Compound  System  Theory  Remark  Stiffness tensor element c<sub>44</sub> [GPa]  Stiffness tensor element c<sub>55</sub> [GPa]  Stiffness tensor element c<sub>66</sub> [GPa]
barium-doped Hf<sub>0.5</sub>Zr<sub>0.5</sub>O<sub>2</sub> in the polar Pca2_1 phase, Ba on 6.25% of cation sites with compensating V_O on 3.12% of O sites  ε<sub>biax</sub> = +2%, (001) film, one Hf<sub>15</sub>Zr<sub>15</sub>Ba<sub>2</sub>O<sub>62</sub> SQS, monodomain, axes: 1 long, 3 along P (P = 0 in fluorite)  LDA  not checked against measurements  81  69  88
polar orthorhombic (Pca21) Hf0.5Zr0.5O2 with Er on 6.25% of the cation sites and compensating vacancies on 1.56% of the O sites  (111) film at +2% biaxial strain, one quasi-random Hf15Zr15Er2O63 cell, single domain, axis 1 the long one and 3 along the polarization as counted from fluorite  GGA-PBEsol  not checked against measurements  73  54  94
polar orthorhombic (Pca21) HfO<sub>2</sub> with Gd on 3.12% of the cation sites and Nb on 3.12% of the cation sites  zero external stress, one Hf<sub>30</sub>GdNbO<sub>64</sub> SQS supercell, one domain, index 1 for the long axis and 3 for the polar axis, pointing along P relative to fluorite  r²SCAN  not checked against measurements  94  90  133
Hf<sub>0.5</sub>Zr<sub>0.5</sub>O<sub>2</sub> (Pca2₁) doped with C at 12.5% of the cation sublattice  zero external stress, one Hf<sub>14</sub>Zr<sub>14</sub>C<sub>4</sub>O<sub>64</sub> SQS supercell, one domain, index 1 for the long axis and 3 for the polar axis, pointing along P relative to fluorite  HSE06  not checked against measurements  57  57  71
polar orthorhombic (Pca21) ZrO<sub>2</sub> with Sc on 6.25% of the cation sites and Ta on 6.25% of the cation sites  zero external stress, one Zr<sub>28</sub>Sc<sub>2</sub>Ta<sub>2</sub>O<sub>64</sub> SQS supercell, one domain, index 1 for the long axis and 3 for the polar axis, pointing along P relative to fluorite  GGA-PBEsol  not checked against measurements  81  83  119
HfO<sub>2</sub> (Pca2₁) doped with Ti at 6.25% of the cation sublattice  ε<sub>biax</sub> = +1%, (111) film, one Hf<sub>30</sub>Ti<sub>2</sub>O<sub>64</sub> SQS, monodomain, axes: 1 long, 3 along P (P = 0 in fluorite)  LDA  not checked against measurements  91  87  134
beryllium-doped ZrO<sub>2</sub> in the polar Pca2_1 phase, Be on 3.12% of cation sites with compensating V_O on 1.56% of O sites  ε<sub>biax</sub> = -2%, (111) film, one Zr<sub>31</sub>BeO<sub>63</sub> SQS, monodomain, axes: 1 long, 3 along P (P = 0 in fluorite)  r2SCAN+rVV10  not checked against measurements  86  94  124
polar orthorhombic (Pca21) ZrO2 with La on 6.25% of the cation sites and Mo on 3.12% of the cation sites  stress-free, one quasi-random Zr29La2MoO64 cell, single domain, axis 1 the long one and 3 along the polarization as counted from fluorite  HSE06  not checked against measurements  78  61  94
polar orthorhombic (Pca21) Hf<sub>0.5</sub>Zr<sub>0.5</sub>O<sub>2</sub> with Y on 12.5% of the cation sites and Ta on 12.5% of the cation sites  zero external stress, one Hf<sub>12</sub>Zr<sub>12</sub>Y<sub>4</sub>Ta<sub>4</sub>O<sub>64</sub> SQS supercell, one domain, index 1 for the long axis and 3 for the polar axis, pointing along P relative to fluorite  r2SCAN+rVV10  not checked against measurements  89  86  126
polar orthorhombic (Pca21) ZrO2  (001) film at -1% biaxial strain, single domain, axis 1 the long one and 3 along the polarization as counted from fluorite  GGA-PBEsol  not checked against measurements  84  91  131
polar orthorhombic (Pca21) Hf<sub>0.5</sub>Zr<sub>0.5</sub>O<sub>2</sub> with La on 3.12% of the cation sites and F on 1.56% of the anion sites  zero external stress, one Zr<sub>16</sub>Hf<sub>15</sub>LaO<sub>63</sub>F SQS supercell, one domain, index 1 for the long axis and 3 for the polar axis, pointing along P relative to fluorite  LDA  not checked against measurements  89  92  129
polar orthorhombic (Pca21) ZrO2 with Gd on 12.5% of the cation sites, Si on 6.25% of the cation sites and compensating vacancies on 3.12% of the O sites  stress-free, one quasi-random Zr26Gd4Si2O62 cell, single domain, axis 1 the long one and 3 along the polarization as counted from fluorite  r²SCAN  not checked against measurements; the polar phase is strongly distorted  57  55  83